We ran optB88-vdW on HfSe$_{4}$Sn (space group P$\bar{3}$m1, trigonal) (biaxial ε$_{∥}$ = -0.8%, (0001) plane) and found that its theoretical band gap is 0.3 eV. When Ge3Sn3N8 (space group P-6) is calculated with HSE06@PBE, the theoretical band gap is 1.7 eV. In experiments on LaMg (Pm-3m), the band gap is 0 eV (a metal, no gap). We ran SCAN on B2 LaMg and found that its theoretical band gap is 0.0 eV. We ran DFT (PBEsol) on CSi$_{4}$Sn$_{3}$ (space group Pm, monoclinic) (+1.6% [100] uniaxial strain) and found that its theoretical band gap is 0.0 eV. We ran DFT (r2SCAN) on Ca$_{2}$H$_{3}$O$_{6}$P (space group P$\bar{6}$2m, hexagonal) (uniaxial [0001] strain of +3.6%, laterally clamped) and found that its theoretical band gap is 2.1 eV. When AlGaO$_{6}$Sc$_{2}$ (space group P$\bar{6}$m2, hexagonal) (biaxial ε$_{∥}$ = -2%, (0001) plane) is calculated with hybrid DFT (HSE06), the theoretical band gap is 5.3 eV. We ran GFN1-xTB (tight binding) on Mo$_{2}$Nb$_{2}$SSe$_{7}$ (space group P3m1, trigonal) and found that its theoretical band gap is 0.0 eV. Experiment gives NY (Fm-3m) a band gap of 1.5 eV. When rock salt NY (space group Fm$\bar{3}$m, cubic) is calculated with DFT (PBEsol) (remark: doubtful: the gap is so narrow that the bands may be crossed or inverted), the theoretical band gap is 0.1 eV.